First-principles data

SnGe2SiO8 (Pmmm) by rigid-ion Morse (force field) → mean atomic volume 9.8 A^3/atom